First-principles data

| formula | symmetry | theory | remark | result |
|---|---|---|---|---|
| orthorhombic ZrSe₅ | Cmcm, orthorhombic | r2SCAN with spin–orbit coupling | The undoped crystal's own electrons and holes change the coefficient by 10 μV/K or more up to 10¹⁸ per cm³ at 300 K, up to 10¹⁹ at 600 K and up to 10²⁰ at 900 K, and the second set's often at heavier doping and lower temperature too. Those values, of which some even have their sign reversed, hang on the gap, and on giving electrons and holes the same relaxation time. r2SCAN usually makes a gap too narrow. HSE06 gives these bands a gap of 0.19 eV | c-axis Seebeck coefficient αc (undoped, T = 300 K) 75 μV/K; c-axis Seebeck coefficient αc (undoped, T = 600 K) 53 μV/K; c-axis Seebeck coefficient αc (undoped, T = 900 K) 33 μV/K |
| ScAlSe3 | Ama2 | r2SCAN with spin–orbit coupling | - | Seebeck coefficient Sa of the undoped material at 900 K 135 μV/K; Seebeck coefficient along b at zero doping and T = 900 K 1027 μV/K; c-axis Seebeck coefficient αc (undoped, T = 900 K) 154 μV/K |